Simulation summary

gas-phase ligand exchange Cu(dmap)2 + SiH2Cl2 → CuH(dmap) + SiHCl2OCH(CH2N(CH3)2)(CH3), dmap: 1-dimethylamino-2-propoxide
functional: ωB97X-D3(BJ)
r(Cu–H) for the bond formed in the first product: 1.52 angstrom
Mayer bond order of the new Cu-H bond in the first product: 0.94
Cu Hirshfeld charge (first product): 0.47 e
newly formed Si–O bond distance in product 2: 1.64 angstrom
Si–O Mayer bond order in the second product (new bond): 1.51
Hirshfeld charge of the silicon atom in the second product: 0.34 e